triclinic RbGaSi3O8 (space group P-1)
functional: DFT-r2SCAN
elastic constant (C45): 7.4 GPa
elastic constant (C46): -0.8 GPa
elastic constant (C56): -1.9 GPa

Li3NiAl2O6 (space group P-1)
functional: r2SCAN+U
hole mass (at 9° from the normal to the bc plane): 1.1 m_e
hole mass (at 15° from c): 4.3 m_e
hole mass (at 19° from the normal to the ac plane): 11 m_e